{"compound": "MgLa2CrO6", "space_group": "R-3", "system": "+0.8% biaxial strain in the (0001) plane", "method": "GGA-PBEsol", "volume [Å^3/atom]": 11.6}
{"compound": "Cs2TaOBr5", "space_group": "I4mm", "system": "at 1.5 GPa", "method": "GGA-PBEsol", "volume [Å^3/atom]": 30.1}